Calculated properties

* Sr2Ca2Bi2S (space group I4/mmm): AM05 calculated band gap E$_{g}$ 0.64 eV
* LaPtSb (space group #156): PET-MAD-S 1.6 (machine-learned potential) (remark: doubtful; without LO-TO splitting) highest-frequency Γ mode without LO–TO splitting 184 cm⁻¹
* Na2Ag3Br5 (space group C2/m): HSE12s calculated direct gap E$_{g}$,dir 3.236 eV
* BaCaBeSb$_{2}$ (space group #36), -0.8% (100) biaxial strain: PBEsol E(ε) − E(0) 0.824 meV per atom, half-trace of the in-plane stress tensor (compression negative) -0.576 GPa
* InPb (space group P4/mmm), on the lattice of InSn: PBEsol lowest Γ-point phonon frequency excluding acoustic modes (imaginary reported as negative) 42.24 cm⁻¹
* AlSiP (space group #156): MS2 average volume per atom 20.5 Å³ per atom
* Sc$_{2}$Zr$_{2}$CoNiZn$_{2}$ (space group #107), P = 4 GPa: PBEsol average volume per atom 16.1 Å³ per atom
* InGaBSb$_{3}$ (space group #44): PET-MAD-S 1.6 (machine-learned potential) lowest Γ-point phonon frequency excluding acoustic modes (imaginary reported as negative) 47.03 cm⁻¹